Simulation summary

compound  space group  system  method  remark  result  measured
Al$_{3}$NiRu$_{4}$Ti$_{2}$  P4mm  -  r2SCAN  -  electronic DOS in a window of about ±0.2 eV centered on the Fermi energy 0.431 states/eV per atom  -
rhombohedral arsenic tritelluride  -  biaxially strained by +1.6% in the (0001) plane, cell otherwise fixed  r2SCAN+rVV10  -  calculated smallest direct gap 0.261 eV  unstrained As2Te3 (C2/m): band gap = 1.0 eV (298 K)
HgCd4SeTe4  R3m  -0.75% biaxial strain in the (0001) plane  AK13  -  calculated smallest direct gap 0.974 eV  -
InGa$_{3}$P$_{2}$Bi$_{2}$  Pm  -  HSE06  without LO-TO splitting  top zone-centre optical mode 327 1/cm  -